Computed values

Calculations on a substrate-free Hf0.5Zr0.5O2 film with a thickness of 6 cation layers, cut parallel to the (001) plane of the polar Pca21 crystal (P along c, Hf/Zr alternating planes, 1×2, +P face capped with 2 OH⁻ and −P face with 2 H⁺, 2×Ga_Hf and 1×V_O per 53 Å² cell, dopants in the topmost cation layer at the H⁺-capped −P face) with r2SCAN+rVV10 (remark: not checked against measurements; includes a lasting rearrangement of the host) yield a solution energy per Ga, taking up β-Ga2O3 and giving off monoclinic HfO2 of -0.121 eV per Ga.
With r2SCAN on r2SCAN+rVV10 geometries, we obtain for a free-standing (101) slab of tetragonal (P42/nmc) ZrO2 with 6 cation layers (indexing cell 3.6 × 3.6 × 5.2 Å, adsorbates: none, defects per 45 Å² cell: 2 Ga_Zr and 1 V_O, dopant location: middle layers) (remark: not checked against measurements; the doped film is only metastable) a solution energy per Ga, taking up β-Ga2O3 and giving off monoclinic ZrO2 of 0.963 eV per Ga and a magnitude of the change in the vacuum-level step ΔE_vac due to doping of 0.07 eV.